AgAl4La2Pt3 (space group P-4m2) by DFT-r2SCAN => density of states at the Fermi energy 0.68 per eV per atom
Bi12O16(AsO4) (space group I23) by DFT-r2SCAN => average net Bader charge per Bi atom 1.84 e, average net Bader charge per As atom 2.75 e, average net Bader charge per O atom -1.24 e
Al2LaMgPd4 (space group R-3m) by DFT-r2SCAN => volume-normalized absorption cross section of a small nanosphere in water (400–700 nm) 31 μm²/μm³, volume-normalized absorption cross section of a small nanosphere in water (700–1350 nm) 3.3 μm²/μm³
F6MgNa3 (space group R-3) by DFT-r2SCAN => average volume per atom 13.4 Å3/atom
VSbO2Cl (space group P21/m) by r²SCAN+U shifted to the HSE06 gap => calculated offset of the absorption onset above the band gap 0.32 eV, absorption threshold for vertical transitions at α = 10 μm⁻¹ 3.96 eV, absorption coefficient at 589 nm from direct transitions 0.00 per μm, photovoltaic efficiency limit of a 0.5 μm film from direct optical transitions 10.5 %
Cu3Ge4La2Pd (space group P-4m2) by DFT-r2SCAN => Drude plasma energy ħΩ_p 4.12 eV, root mean square (RMS) electron velocity on the Fermi surface 5.49 ×10⁵ m/s, figure of merit ρ0λ 17.2 ×10⁻¹⁶ Ω m², smallest principal plasma frequency 3.45 eV, maximum plasma frequency 4.42 eV, figure of merit ρλ along the optimal transport axis 14.9 ×10⁻¹⁶ Ω m²
LaNaNbO6Sc (space group C2/m) by r²SCAN shifted to the HSE06 gap => long-wavelength refractive index 2.06, high-frequency relative permittivity 4.26, 589 nm refractive index 2.11, birefringence in the long-wavelength limit 0.040, Δn at 589 nm 0.044, Vd 31
LaMn5O15Sr4 (space group C2/m) by r²SCAN+U => spacing between the uppermost valence band and the next one of like spin 0.57 eV